Calculated properties

DFT-r2SCAN run on RhNiBaGe2 [I-4m2, no. 119] finished: ε′(633 nm) = -3.3, imaginary part of the relative permittivity at 633 nm = 12
r2SCAN+U run on TaPtCoO6 [P42nm, no. 102] finished: volume per atom = 10.5 Å³ per atom
r2SCAN with spin–orbit coupling run on TlBaIO6 [P-31c] finished: valence-band spin splitting Δ_v = 0.00 meV, spin-splitting coefficient α_VB = 0.00 eV Å, conduction-band spin splitting = 0.00 meV, conduction-band spin-splitting coefficient α = 0.00 eV Å
DFT-r2SCAN run on In2PdLa [Cmcm, no. 63] finished: free-carrier plasma frequency = 3.25 eV, √⟨v_F²⟩ = 3.43 ×10⁵ m/s, ρλ = 18.0 ×10⁻¹⁶ Ω m², smallest intraband plasma frequency = 3.14 eV, largest principal plasma frequency = 3.37 eV, ρλ product along the best axis = 17.7 ×10⁻¹⁶ Ω m²
r2SCAN shifted to the HSE06 gap run on CuZn2GaS4 [I-42m] finished: index of refraction at 589 nm for light polarized perpendicular to the c-axis = 2.55, real part of the refractive index for E ∥ c at 589 nm = 2.52
r2SCAN+rVV10 shifted to the HSE06 gap run on C10H10CuN6O6 [P-1, no. 2] finished: refractive index at 589 nm in a direction 45° from the a axis = 1.61, index of refraction at 589 nm along a principal axis tilted 41° from b = 1.79, principal refractive index at 589 nm (axis inclined 42° to c) = 1.82
r2SCAN shifted to the HSE06 gap run on PdCo2K2Se4 [Fmmm, no. 69] finished: computed optical absorption onset relative to E_g = 0.19 eV, photon energy hν at the 10 per micron onset of direct absorption = 1.94 eV, direct absorption coefficient at 589 nm = 13 per μm, maximum theoretical PV efficiency for a 0.5-micrometer-thick absorber (direct absorption only) = 23.5 %
DFT-r2SCAN run on HfMn6Ga6 [Imm2] finished: maximum sphere-projected spin moment = 3.22 Bohr magnetons, total energy of the lowest non-AM ordering minus that of the lowest AM ordering = -52 meV per magnetic atom
DFT-r2SCAN run on TaW8Mo3 [C2/m] finished: avg. Bader charge (Ta) = 0.74 e, avg. Bader charge (W) = -0.14 e, avg. Bader charge (Mo) = 0.14 e
r2SCAN+U+rVV10 run on MnSrCl6 [C2/c, no. 15] finished: V_zz(Sr) = 3.05 ×10²¹ V/m², asymmetry parameter of the electric field gradient at Sr = 0.39, abs(C_Q) for Sr = 22.5 MHz, highest NQR transition frequency for Sr = 3.71 MHz, V_zz(Mn) = -1.79 ×10²¹ V/m², asymmetry parameter of the electric field gradient at Mn = 0.06
r2SCAN+rVV10 run on RbTl2PaSe4 [P2/m] finished: formation energy from the elements = -1.12 eV atom⁻¹
r2SCAN+rVV10 run on InSiTe3 [C2/m, no. 12] finished: average Bader volume per In atom = 20.0 Å^3, average Bader volume per Si atom = 15.9 Å^3, average Bader volume per Te atom = 40.8 Å^3